{"formula": "TaTiSbO₆", "sg": "P1̄, #2", "xc": "r²SCAN", "ratio of bulk modulus to shear modulus": 1.76, "longitudinal sound velocity [km s⁻¹]": 5.61, "transverse elastic wave velocity v_t [km s⁻¹]": 3.19, "Debye sound velocity v_D [km s⁻¹]": 3.55, "θ_Debye [K]": 458, "κ_L,min [W/m-K]": 1.3}